First-principles data

orthorhombic Pb₂ZrTiO₆ [Pmm2], +1.5% biaxial strain in the (001) plane, other dimensions held
functional: PBE0
calculated minimum direct band gap: 4.355 eV

monoclinic POF [P2₁]
functional: rVV10
remark: doubtful
hole effective mass (harmonic mean over directions): 1.164 m₀

Sc4Te3Se [Cmmm]
functional: DFT-r2SCAN
longest Sc–X distance (X = first-shell neighbor): 3.138 Å

Cu2ZnGeSe4 [Ama2]
functional: DFT-r2SCAN
remark: doubtful: the gap is so narrow that the bands may be crossed or inverted
calculated energy band gap: 0.05 eV
experiment: Cu2ZnGeSe4 (tetragonal): band gap = 1.63 eV

tetragonal Cs₂MnF₂Cl₄ [I4/mmm]
functional: MACE-MPA-0 (machine-learned potential)
lowest optical phonon frequency at Γ (imaginary shown as negative): -38.33 cm-1

ScInGa2O6 [Imm2]
functional: DFT-PBEsol
formation energy from the elements: -2.27 eV atom⁻¹

tetragonal FeNi₉Li₂ [P4/mmm], on the lattice of FeNi9Cu2
functional: DFT-PBEsol
density of electronic states g(E) within roughly 0.4 eV on either side of the Fermi level: 1.092 states/eV per atom
DOS spin polarization near E_F: -44.43 %
maximum local spin moment: 2.689 μ_B

hexagonal YPdHg [P6̄2m]
functional: PET-MAD-S 1.6 (machine-learned potential)
bulk modulus: 86 GPa

tetragonal AuInS₂ [P4₂/m], +1% biaxial strain in the (001) plane
functional: DFT-HSE06
a: 6.446 Å
c lattice constant: 6.769 Å
density ρ: 4.439 g/cc
mean nearest-neighbour distance: 2.351 Å
shortest S–neighbor distance in the first coordination shell: 2.299 Å
longest S–X distance (X = first-shell neighbor): 2.505 Å

tetragonal VSiP [P4/nmm]
functional: DFT-PBEsol
mean atomic volume: 13.0 Å³ per atom

orthorhombic MgZnGa₂Al₂O₈ [Imm2], -0.5% biaxial strain in the (001) plane
functional: DFT-PBEsol
strong-absorption edge at α = 10 × 10⁴ cm⁻¹: 4.631 eV
reflectance (589 nm): 10.32 %
real refractive index (589 nm): 1.947
extinction coefficient k at 589 nm: 0.000
real refractive index (193 nm): 2.104
extinction coefficient k at 193 nm: 0.351

hexagonal Pt₂B [P6₃/mmc]
functional: r2SCAN-L
mean atomic volume: 13.1 Å³ per atom

hexagonal Ti₆NiBi₂ [P6̄2m]
functional: DFT-r2SCAN
formation energy from the elements: -0.26 eV atom⁻¹

orthorhombic Ti₅Ni₆Cu [Immm]
functional: DFT-PBEsol
mean atomic volume: 12.8 Å³ per atom

orthorhombic Hg₃MgS₄ [Amm2]
functional: PET-OMAD-S (machine-learned potential)
mean atomic volume: 24.6 Å³ per atom

tetragonal Sc₂Ni₉Ga [P4/mmm], +1.2% biaxial strain in the (001) plane
functional: DFT (LDA)
density of electronic states g(E) within roughly 0.4 eV on either side of the Fermi level: 1.027 states/eV per atom
DOS spin polarization near E_F: -2.53 %
maximum local spin moment: 0.047 μ_B